rev-vdW-DF2//r²SCAN+rVV10 predicts that the reaction F* + MoOCl4 → Cl* + MoOFCl3 on TiN(111) slab with F adatoms filling all the positions that would continue the N sublattice (lateral cell area: 0.93 nm²) (remark: r2SCAN+rVV10 missed its lab check on barriers; a lower path may exist; a structure isn't fully relaxed; includes a rearrangement of the surface; its electronic state is in doubt; other bonds change too; the path was followed in a higher electronic state; the saddle may be that of another motion) has an activation barrier from the adsorbed state of 0.43 eV.